First-principles data

## monoclinic HfO2 (space group P21/c), Nb on Hf's site next to a vacancy of O, charge +1, on the O site with 4 Hf at 2.14 to 2.25 Å
r2SCAN meta-GGA results
remark: the vacancy's electrons may be shared out unevenly
q<sub>Bader</sub>(Hf) for one atom 3.7 Å from the defect center: 2.65 e
q<sub>Bader</sub>(Hf) for one atom 3.8 Å from the defect center: 2.66 e
q<sub>Bader</sub>(O) for one atom 3.8 Å from the defect center: -1.30 e